[DFT (PBEsol)] hydroxylated α-cristobalite SiO2(101) (single silanols, 4.9 OH/nm²), band of the rock of CH3 bonded to O (4 modes per cell) at the reacting site after the step O-Hf(OMe)3* + H2O → O-Hf(OH)(OMe)2* + MeOH (earlier: Hf(OMe)4 monomer binds at O-H and loses OMe as MeOH), in-plane cell area of 1.6 nm² (remark: such values missed their lab check in r2SCAN+rVV10; the product may have lower forms): harmonic band position averaged over modes with intensities as weights = 1135 cm-1